DFT results

Crystal; System; Theory; Remark; Log10 of the rate of crossing the barrier in s⁻¹ (from the gas at 1 Torr, per free site, 25 °C); Log10 of the rate of crossing the barrier in s⁻¹ (from the gas at 1 Torr, per free site, 250 °C); Log10 of the rate of crossing the barrier in s⁻¹ (from the gas at 1 Torr, per free site, 600 °C); Log10 of the rate constant of crossing the barrier in s⁻¹ (from the adsorbed state, 25 °C); Log10 of the rate constant of crossing the barrier in s⁻¹ (from the adsorbed state, 250 °C); Log10 of the rate constant of crossing the barrier in s⁻¹ (from the adsorbed state, 600 °C)
Si(111) with one H on each top Si atom; etch step (*Si)SiBr3 + Br2(g) → *SiBr + SiBr4(g) (Br2 breaking the last Si-Si back bond), 1.15 nm^2 surface supercell; transition-state theory on HSE06-D3(BJ)//r2SCAN+rVV10 with a ωB97M-V cluster correction; "r2SCAN+rVV10 missed its lab check on barriers; a lower path may exist"; -25.0; -13.4; -7.1; -20.5; -6.4; 1.1